Computed values

- initially bare GaAs(110), after adsorbing 0.7 HCl per nm², 1.35 nm² cell: r2SCAN+rVV10 (remark: from a provisional projection) mean ICOHP of the intact As–Ga back bonds before modification, for surface As bonded to 1 H of the added atoms -5.25 eV, final-state average ICOHP of the unbroken back bonds to Ga of surface As atoms having 1 added H neighbours -4.79 eV
- amorphous SiO2 with 2.1 OSiMe3 and 2.1 OH per nm², O atom (in C3H6O2; bonded to H and C; donating an H bond to O) of reacted EtCOOH (turned into C4H9O2 (with CH3 from the slab, on Si)), coverage 0.69 per nm²: HSE06 ΔSCF on r2SCAN+rVV10 geometries (remark: not checked against measurements; one small patch, and a learned potential made the glass; the surface is metastable, as it has a lower form; other products may be lower) core-level O 1s binding-energy shift (relative to O bonded to H and C in gaseous EtCOOH) -2.67 eV